DFT results

* layered alpha-lithium aluminate: PBE lattice constant a 2.820 Å, lattice constant c 14.32 Å, density 3.329 g/cm³, mean distance to the nearest neighbour 1.974 Å, shortest distance between two atoms 1.925 Å; vs experimental value: a = 2.8, c = 14.216 Å (α), density 3.4 g/cm³ (α, theoretical density)
* Ga2In4P3SbAs2 (Cm): MACE-MPA-0 (machine-learned potential) longitudinal speed of sound in a polycrystal 4.301 km/s, transverse speed of sound in a polycrystal 2.270 km/s, elastic Debye temperature 252.0 K
* Mg3PSb (Cmme): PET-OMAD-S (machine-learned potential) bulk modulus 46 GPa
* NiCoFe2 (P4/mmm): PBEsol net magnetic moment 1.94 μB/atom
* ordered NaTa0.5Nb0.5O3 (R3): PBE (remark: doubtful) hole mass (harmonic mean over directions) 4.243 m_e
* AlInCdO4 (R3m): SevenNet-0+D3(BJ) (machine-learned potential) lowest optical phonon at the zone centre (negative if imaginary) 65.00 cm⁻¹
* ordered Mo0.5W0.5Se2, Cr_W center in a sheet, x_Cr = 12.5%: PBEsol (remark: doubtful) electron affinity 3.93 eV
* gallium antimonide: PBE volume 30.0 Å³/atom
* ordered Hf0.5Ti0.5SSe (Cm), ultrathin sheet, N = 2 layers: PBE (remark: doubtful) density of states within about 0.2 eV of the Fermi level 0.086 states/eV per atom
* ordered GaAs0.8Sb0.2(010) (Cm), d_slab = 4.1 Å: HSE06@PBE ionization energy 5.47 eV
* TlCa2Li (Fm-3m): r²SCAN density of states within about 0.4 eV of the Fermi level 0.446 states/eV per atom
* ordered Ga0.5Al0.5N (Pmn21): PBEsol lattice constant a 3.146 Å, lattice constant b 5.447 Å, lattice constant c 5.092 Å
* gold(111), d_slab = 9.4 Å: PBE+D3 (remark: doubtful: it includes the strain energy of another functional's geometry) surface energy 1.48 J/m2; vs experimental value: Au (fcc, Fm-3m): mean surface energy 1.4 J/m²
* GaIn2Sb3(010) (Imm2), d_slab = 6.8 Å: LDA work function 4.71 eV
* orthorhombic PtSi (Pnma), (001) surface, 11.8 Å film: BLYP (remark: doubtful: it includes the strain energy of another functional's geometry) surface energy 0.92 J/m2
* CaMgS2 (R-3m), (11-20) surface, 3.8 Å film: PBEsol surface energy 0.73 J/m2
* BaSrCa4F12 (C2/m): PBE bulk modulus 70 GPa
* In3Au2Pd (Cmmm), Ag_Pd center, 1 of 6 replaced: r²SCAN (remark: doubtful: it includes the strain energy of another functional's geometry) substitution energy 0.29 eV
* Sb4S3Te3, neutral Sb vacancy (next to 5 S and 1 Te) in a sheet, 20-atom cell: PBEsol height between the outermost atoms 7.330 Å, mean outward shift of the defect site's first shell of neighbours 0.208 Å, largest shift of a host atom 0.597 Å
* NbTiO4 (Cm): r²SCAN volume 12.7 Å³/atom
* MoGe2 (Pnma), (001) surface, 17.1 Å film: PBE (remark: doubtful: it includes the strain energy of another functional's geometry) surface energy 2.16 J/m2
* In2BAs3 (P3m1), Sn substituting for B, under +3% of biaxial strain in the (0001) plane (on the ordered crystal's own axes), 1 in 4: PBE lattice constant a 4.190 Å
* ordered Hf0.5Zr0.5NbN2 (Pmm2): SCAN calculated band gap 0.00 eV
* In2Zn(101) (I4/mcm), d_slab = 10.8 Å: PBE surface energy 0.47 J/m2